Simulation summary

Formula, Space group, Method, Remark, Direct absorption onset at α = 1 μm⁻¹ [eV], Computed E_onset − E_g [eV], Direct absorption onset at α = 10 μm⁻¹ [eV], α_dir(589 nm) [per μm], "Ideal solar cell efficiency η (thickness L = 0.5 μm, direct absorption) [%]"
monoclinic B2 O6 Pb3, C2/m, r²SCAN+rVV10 shifted to the HSE06 gap, -, 3.95, 0.20, 4.34, 0.00, 0.0
triclinic C15H13Cl3N3NdO, P-1, r²SCAN+rVV10 shifted to the HSE06 gap, 4f levels left out, 3.55, 0.03, 3.58, 0.00, 1.0
monoclinic C8H4CaO4, P21/c, r²SCAN+rVV10 shifted to the HSE06 gap, -, 5.19, 0.03, 5.22, 0.00, 0.0
monoclinic Co3 O14 P4 Zn1, P21/c, r²SCAN+U shifted to the HSE06 gap, -, 4.55, 0.18, 6.54, 0.00, 0.0
monoclinic Ba2 O3 Zn1, C2/c, r²SCAN shifted to the HSE06 gap, -, 4.61, 0.12, 5.57, 0.00, 0.0
monoclinic C4H17B11, P21/m, r²SCAN+rVV10 shifted to the HSE06 gap, -, 4.41, 0.07, 4.72, 0.00, 0.0
monoclinic Cl6 Cs3 La1, C2/c, r²SCAN+rVV10 shifted to the HSE06 gap, -, 6.49, 0.17, 6.68, 0.00, 0.0
monoclinic ordered K0.25Li0.75CuF3, C2/m, r²SCAN shifted to the HSE06 gap, -, 4.55, 0.08, 4.70, 0.00, 0.0
orthorhombic Bi2 In1 Nb1 O7, Imma, r²SCAN shifted to the HSE06 gap, -, 3.48, 0.38, 3.80, 0.00, 1.4
KReO4, I41/a, r²SCAN shifted to the HSE06 gap, -, 5.84, 0.16, 5.91, 0.00, 0.0
Mn2ScO5, Pbam, r²SCAN+U shifted to the HSE06 gap, -, 3.59, 0.55, 4.30, 0.00, 1.1
CaBiO2Br, P21/m, r²SCAN shifted to the HSE06 gap, -, 4.88, 0.36, 5.13, 0.00, 0.0
monoclinic C2 O6 Tl1 Y1, C2/c, r²SCAN shifted to the HSE06 gap, -, 6.09, 0.38, 6.27, 0.00, 0.0
trigonal Cl6 Na1 Sc1 Sr1, P-31c, r²SCAN+rVV10 shifted to the HSE06 gap, -, 5.55, 0.12, 5.59, 0.00, 0.0
monoclinic Ce1 O4 Pb1 Rb2, P2/m, r²SCAN shifted to the HSE06 gap, -, 3.30, 0.60, 3.92, 0.00, 2.6
orthorhombic Ca1 Ge1 O4 Zn1, Cmcm, r²SCAN shifted to the HSE06 gap, -, 4.55, 0.32, 5.44, 0.00, 0.0